Computed values

Task: estimate the r2SCAN+SOC result for an AuCu2Hf3Zn3(10-10) slab (P-62m) (6.0 Å thick layer).
Answer: density of states N(E) averaged over approximately EF ± 0.2 eV 1.106 states/eV per atom